crystal & case & functional & remark & base-10 logarithm of the per-site net rate in s⁻¹ at 150 °C, assuming no competing reactions & base-10 logarithm of the per-site net rate in s⁻¹ at 250 °C, assuming no competing reactions & base-10 logarithm of the per-site net rate in s⁻¹ at 350 °C, assuming no competing reactions & base-10 logarithm of the per-site net rate in s⁻¹ at 450 °C, assuming no competing reactions \\
\hline
aminated monoclinic HfO2(001), with 3.8 bridging NH2 and 3.8 bridging OH per nm² & reaction Hf(NMe2)4 → HfC8H24N4(H)* (in which the surface's O-H bond parts, with what it took from the surface in brackets; Hf(NMe2)4 = tetrakis(dimethylamido)hafnium), 1.06 nm² cell, gas at 10 Pa & transition-state theory on ωB97M-V//r2SCAN+rVV10 & r2SCAN+rVV10 missed its lab check on sticking probabilities; crowded by its periodic images; the product can fall back, so it assumes a further step that takes 1 s; the slab has a lower form; with estimated vibrations & 4.1 & 2.5 & -1.0 & -3.6 \\